MgGaAlTe4 (space group I-4) / r2SCAN+rVV10 / me*: 0.51 mₑ
LaNiO3 (space group I4/mcm) / r2SCAN+U / average Bader volume per La atom: 17.0 Å³ / average Bader volume per Ni atom: 7.1 Å³ / average Bader volume per O atom: 10.9 Å³
Cr2CoSe4 (space group C2/m, no. 12) / DFT (r2SCAN) / average spin moment per Co atom including induced moments: 2.69 Bohr magnetons / average spin moment per Cr atom including induced moments: 2.87 Bohr magnetons
VSc2Tl3Se6 (space group C2/m, no. 12) / r2SCAN+rVV10 / bulk resistivity times mean free path along the axis where the product is largest: 525 ×10⁻¹⁶ Ω m² / current spin polarisation P: -9 %
TlPd6Ti (space group P4/mmm, no. 123) / DFT (r2SCAN) / bulk resistivity times mean free path along the axis where the product is largest: 35.3 ×10⁻¹⁶ Ω m²
Sn2K2RbBr7 (space group Imm2, no. 44) / r2SCAN+rVV10 / me*: 0.34 mₑ
MnAg2TlS4 (space group I-42m, no. 121) / DFT (r2SCAN) / saturation magnetization: 0.13 T / spin polarization at the Fermi level: 96 %
cubic diamond (C) / r2SCAN shifted to the HSE06 gap / long-wavelength refractive index: 2.30 / electronic contribution to the dielectric constant: 5.30 / refractive index at a wavelength of 589 nm: 2.33 / V-number: 69 / direct absorption edge (α = 1 μm⁻¹): 7.00 eV / calculated absorption edge offset above Eg: 1.69 eV [measured: refractive index = 2.419 (diamond, at 589 nm, yellow light), electronic permittivity = 5.66 (diamond, square of optical refractive index)]
RbH2PO4·H2O (space group P2_1/c, no. 14) / DFT (r2SCAN) / formation energy: -1.7 eV/atom
Ba2MgIn2 (space group C2/m) / DFT (r2SCAN) / formation energy: -0.5 eV/atom
Co2NiPdAl4 (space group R-3m) / DFT (r2SCAN) / L*: 70 / a* value: 0.00 / b* value: 0.00 / C*: 1
Ba8N2S (space group C2/m, no. 12) / r2SCAN+rVV10 / calculated energy gap: 0.0 eV
AgTl2GeCl5 (space group Cmc2_1, no. 36) / r2SCAN+rVV10 / mean Bader charge on thallium atoms: 0.75 e / mean Bader charge on silver atoms: 0.56 e / mean Bader charge on germanium atoms: 1.16 e / mean Bader charge on chlorine atoms: -0.65 e
K2CoWO2(PO4)2 (space group P41212) / r2SCAN+U / mean Bader charge on potassium atoms: 0.89 e / mean Bader charge on cobalt atoms: 1.50 e / mean Bader charge on tungsten atoms: 3.21 e / mean Bader charge on phosphorus atoms: 3.88 e / mean Bader charge on oxygen atoms: -1.42 e
BeSrPF (space group P4/nmm, no. 129) / DFT (r2SCAN) / rigidity modulus: 46.5 GPa / modulus of elasticity: 115 GPa / Poisson's ratio ν: 0.24 / density ρ: 3.73 g/cm3 / bulk modulus B: 73.4 GPa / universal anisotropy index (5G_V/GR + KV/KR − 6): 0.14
MnSrC (space group P4/nmm, no. 129) / r2SCAN+rVV10 / mean atomic volume: 18 Å3/atom
MoNi12Zn3 (space group P4/mmm) / DFT (r2SCAN) / mean atomic volume: 11 Å3/atom
Al4Zn3CuLa2 (space group P-4m2, no. 115) / DFT (r2SCAN) / La 5d PDOS per atom integrated over occupied states: 2.5 / centroid of the occupied La 5d PDOS (EF = 0): -2.01 eV / La 4f PDOS per atom integrated over occupied states: 0.1 / centroid of the occupied La 4f PDOS (EF = 0): -1.58 eV / Cu 3d PDOS per atom integrated over occupied states: 9.7 / centroid of the occupied Cu 3d PDOS (EF = 0): -3.18 eV
Fe2NbHf (space group Fm-3m, no. 225) / DFT (r2SCAN) / unscreened intraband plasma energy: 3.90 eV / lowest bulk plasmon energy: 20.03 eV / solar absorptance of an opaque sample: 41 % / T_vis of a 10 nm film: 17 % / ⟨ε2^inter⟩ (800–2500 nm): 37
CaBaPCl (space group R3m, no. 160) / r2SCAN+rVV10 / average Bader volume per Ba atom: 28.4 Å³ / average Bader volume per Ca atom: 15.2 Å³ / average Bader volume per P atom: 40.1 Å³ / average Bader volume per Cl atom: 35.5 Å³
Au2PtY5 (space group Pbam, no. 55) / DFT (r2SCAN) / L*: 77 / a* value: 1 / b* value: 7 / C*: 7
AlB2-type LuB2 / DFT (r2SCAN) / Lu 5d PDOS per atom integrated over occupied states: 2.1 / centroid of the occupied Lu 5d PDOS (EF = 0): -3.42 eV / Lu 4f PDOS per atom integrated over occupied states: 14 / centroid of the occupied Lu 4f PDOS (EF = 0): -3.75 eV / B 2p PDOS per atom integrated over occupied states: 2.4 / centroid of the occupied B 2p PDOS (EF = 0): -3.41 eV
AmRb2Br6 (space group C2/m, no. 12) / r2SCAN+rVV10 / saturation magnetization: 0.19 T
Cu5Te2S2 (space group C2/m) / DFT (r2SCAN) / Cu 3d partial density of states at the Fermi level per eV per Cu atom: 0.29 / Te 5s partial density of states at the Fermi level per eV per Te atom: 0.006 / Te 5p partial density of states at the Fermi level per eV per Te atom: 0.46 / S 3p partial density of states at the Fermi level per eV per S atom: 0.54
IrAgAsO6 (space group P-31c, no. 163) / DFT (r2SCAN) / Ag 4d partial density of states at the Fermi level per eV per Ag atom: 0.63 / Ir 5d partial density of states at the Fermi level per eV per Ir atom: 0.87 / As 4s partial density of states at the Fermi level per eV per As atom: 0.025 / As 4p partial density of states at the Fermi level per eV per As atom: 0.030 / O 2p partial density of states at the Fermi level per eV per O atom: 0.22
Sr2Na2TeO6 (space group C2/m, no. 12) / DFT (r2SCAN) / mean atomic volume: 17 Å3/atom
CuPdRhNb (space group I-4m2, no. 119) / DFT (r2SCAN) / Nb 4d partial density of states at the Fermi level per eV per Nb atom: 0.74 / Rh 4d partial density of states at the Fermi level per eV per Rh atom: 0.37 / Pd 4d partial density of states at the Fermi level per eV per Pd atom: 0.19 / Cu 3d partial density of states at the Fermi level per eV per Cu atom: 0.13
In2Au5Sr (space group Immm, no. 71) / DFT (r2SCAN) / interband contribution to ε2 at 0.5 eV: 93 / interband contribution to ε2 at 0.75 eV: 61 / interband contribution to ε2 at 1 eV: 35 / interband contribution to ε2 at 1.25 eV: 29 / interband contribution to ε2 at 1.5 eV: 23 / interband contribution to ε2 at 2 eV: 17
CuSnB2O6 (space group P-1, no. 2) / r2SCAN shifted to the HSE06 gap / long-wavelength refractive index: 1.80 / electronic contribution to the dielectric constant: 3.24 / refractive index at a wavelength of 589 nm: 1.83 / birefringence in the long-wavelength limit: 0.138 / Δn at 589 nm: 0.152 / V-number: 46
IrInScO6 (space group P-31c, no. 163) / DFT (r2SCAN) / scandium electric field gradient (Vzz): 1.82 ×10²¹ V/m² / Sc-site field-gradient asymmetry parameter: 0.03 / magnitude of the Sc quadrupole coupling constant: 9.68 MHz / frequency of the uppermost Sc NQR line: 2.07 MHz / indium electric field gradient (Vzz): 0.61 ×10²¹ V/m² / In-site field-gradient asymmetry parameter: 0.47
CrHfAs2 (space group P-3m1, no. 164) / DFT (r2SCAN) (remark: metallic, and in good metals electrons carry most of the heat) / B/G ratio: 1.49 / longitudinal sound velocity: 4.85 km s⁻¹ / transverse sound velocity: 2.89 km s⁻¹ / average sound velocity: 3.20 km s⁻¹ / Debye temperature: 360 K / minimum lattice thermal conductivity κ_min: 0.85 W/m·K
C19H17BrO2 (space group P-1, no. 2) / r2SCAN+rVV10 / average Bader volume per C atom: 10.1 Å³ / average Bader volume per H atom: 6.6 Å³ / average Bader volume per O atom: 16.2 Å³ / average Bader volume per Br atom: 34.4 Å³